First-principles data

In2K2SiGe3O12 (space group No. 1) by PBEsol → low-frequency dielectric constant 8
wurtzite-stannite ZnCu2SiS4, under 5 GPa by r2SCAN → low-frequency dielectric constant 9
WSrRa2O6 (space group No. 12) by r2SCAN → low-frequency dielectric constant 27
hexagonal Mg3BN3, +1.5% strain applied along the [1-100] axis by r2SCAN → low-frequency dielectric constant 9